HSE06 gives a neutral Mg vacancy in MgIn2SnO6 (R3) (40-atom cell, from the pure elements) (remark: doubtful: it includes the strain energy of another functional's geometry) a ΔEf of 10.32 eV. PET-OMat-S (machine-learned potential) gives orthorhombic Rh6Zn5B (#71) (remark: without LO-TO splitting) a highest Γ-point phonon frequency of 288 1/cm. HSE06 predicts that neutral cobalt on the zinc site (site 2 of 3) in orthorhombic MgCo6Zn6 (#71) (26-atom cell) has a near-Fermi-level density of states (DOS, window half-width ≈ 0.4 eV) of 0.252 states/eV per atom, a spin polarisation of the electronic states near the Fermi level of 9.86 %, a net spin magnetic moment per cell of 22.7 μ_B and a maximum spin magnetic moment on a single atom of 2.046 μ_B. N12 predicts that Pb substituting for Al in Sr2CaPt7Al2 (R-3m) (25% Pb) has a near-Fermi-level density of states (DOS, window half-width ≈ 0.4 eV) of 0.410 states/eV per atom. r2SCAN gives trigonal ordered Ta0.5Nb0.5MoC (#156) a near-Fermi-level density of states (DOS, window half-width ≈ 0.4 eV) of 0.371 states/eV per atom. GAM predicts that a (100) slab of monoclinic Ge5Si (#4) (11.8 Å film, hydrogen-capped) has a valence band maximum below the vacuum level of 4.78 eV. PBEsol predicts that a (001) slab of tetragonal PtNi2 (#141) (5.5 Å film) has an average nearest-neighbor distance of 2.491 Å, a separation of the film's two opposite outermost atomic planes of 3.529 Å and a shortest interatomic distance d_min of 2.471 Å. r2SCAN gives a neutral copper vacancy in monoclinic La2Ir2Cu (#12) (30-atom cell, from the pure elements) a ΔEf of 1.01 eV. PBEsol predicts that a (11-20) slab of trigonal Cs2NaMnH6 (#164) (6.2 Å film) has a magnetic moment per atom of 0.20 Bohr magnetons per atom. HSE06 predicts that monoclinic Cd3Hg3S5Te (#8) has a calculated maximum gap around the Fermi energy of 1.097 eV and a calculated occupied-unoccupied gap of 1.097 eV. HSEsol+SOC gives a (110) slab of cubic ThNiPb (#216) (11.6 Å film) a WF of 3.61 eV. PBEsol gives a (110) slab of tetragonal Co2AgAl3 (#123) (8.0 Å film) a near-Fermi-level density of states (DOS, window half-width ≈ 0.2 eV) of 0.559 states/eV per atom. HSE06 predicts that a (110) slab of tetragonal Mn3FeNi2 (#123) (4.0 Å film) has a magnetic moment per atom of 2.82 Bohr magnetons per atom. PBEsol predicts that a bromine-on-chlorine substitution in cubic Fr2TaCl6 (#225) (1 in 24) has a near-Fermi-level density of states (DOS, window half-width ≈ 0.4 eV) of 0.806 states/eV per atom. BEEF-vdW gives the (11-20) surface of BaMoF6 (R-3m) (3.7 Å film) (remark: doubtful: it includes the strain energy of another functional's geometry) a specific surface energy of 0.23 J/m^2. HSE06 gives SrAl2Se4 (Cccm) a calculated maximum gap around the Fermi energy of 4.071 eV and a calculated occupied-unoccupied gap of 4.071 eV. HISS gives a (11-20) slab of trigonal SrPtTeO6 (#149) (7.9 Å film) a calculated band gap Eg of 2.85 eV. SCAN predicts that monoclinic PbGe3O8 (#3) (remark: doubtful) has a reciprocal of the direction-averaged inverse hole effective mass of 2.391 m_0. PBEsol gives rhombohedral Rb4CdP2 (#166) a bulk modulus B0 of 16 GPa. MACE-MPA-0 (machine-learned potential) predicts that orthorhombic UFe2CSi (#63) has a heat of formation of -0.39 eV per atom. r2SCAN gives a ruthenium-on-cobalt substitution (site 2 of 2) in trigonal CaCo2P2 (#154) (1 in 12) an energy of substitution of 0.05 eV. optB88-vdW predicts that a neutral zinc vacancy in trigonal Hf2CuZn6 (#164) (27-atom cell, from the pure elements) (remark: doubtful: it includes the strain energy of another functional's geometry) has a ΔEf of 1.02 eV. PBEsol gives monoclinic ordered Si0.5Ge0.5 (#11) a unit-cell edge length a of 6.786 Å, a b of 3.922 Å and a c-axis length of 9.602 Å. r2SCAN gives a (100) slab of tetragonal RbKMgH4 (#107) (6.1 Å film) a specific surface energy of 0.38 J/m^2.